First-principles data

| crystal | space group | functional | net magnetic moment [μB/atom] |
|---|---|---|---|
| TiFeRuSi | F-43m | r2SCAN | 0.00 |
| hexagonal Hf2HgC | P63/mmc | PBEsol | 0.00 |
| cubic LiBa2ReH6 | Fm-3m | r2SCAN | 0.00 |
| half-Heusler LaPdBi | - | r2SCAN | 0.00 |
| orthorhombic BiOF | Pnma | r2SCAN | 0.00 |
| KCo2P2 | I4/mmm | r2SCAN | 0.00 |
| hexagonal NbMoC2 | P63/mmc | r2SCAN | 0.00 |
| hexagonal NaNb2CS2 | P63/mmc | PBEsol | 0.00 |
| eskolaite (Cr2O3) | - | r2SCAN | 0.00 |
| Bi3TeO7 | C2221 | r2SCAN | 0.00 |
| La2Si2O | Pmmn | r2SCAN | 0.00 |
| orthorhombic Ti2O2N | Immm | r2SCAN | 0.00 |